Computed values

Formula, System, Theory, Remark, Result
CH2CNH adsorbed on Ni-terminated δ-Ni2Si(100) (axes b < a < c), -, rev-vdW-DF2, -, shortest C–Ni bond length between adsorbate and surface 1.88 angstrom; shortest N–Ni bond length between adsorbate and surface 1.94 angstrom; d(C–H) in the adsorbate 1.09 angstrom; C–C bond length in the adsorbate 1.39 angstrom; d(C–N) in the adsorbate 1.28 angstrom; d(N–H) in the adsorbate 1.03 angstrom
wurtzite AlN containing 41.7 at.% gadolinium relative to total cations, "zero stress, single Al28Gd20N48 SQS, monodomain state", LDA, not checked against measurements, C11 219 GPa; C12 122 GPa; C13 123 GPa; C33 204 GPa; C44 59 GPa
"CH2OH(ads) → CH2(ads) + OH(ads) on PtSi(011) with Si termination, axes b < a < c", -, harmonic transition-state theory on r²SCAN+rVV10//rev-vdW-DF2, the same calculation in rev-vdW-DF2 missed its lab check on barriers, "200 °C forward rate constant, log10(k/s⁻¹) 6.4; 300 °C forward rate constant, log10(k/s⁻¹) 7.4; 400 °C forward rate constant, log10(k/s⁻¹) 8.1; 300 °C reverse rate constant per site at unit coverages, log10(k/s⁻¹) -4.0"
polar orthorhombic (Pca21) ZrO2 with Y on 12.5% of the cation sites and compensating vacancies on 3.12% of the O sites, "(111) film at +2% biaxial strain, one quasi-random Zr28Y4O62 cell", r²SCAN+rVV10, not checked against measurements; the polar phase is strongly distorted; a more distorted form of the stress-free polar phase is lower, unit-cell dimension a 5.317 angstrom; unit-cell edge b 5.148 angstrom; cell length c 5.182 angstrom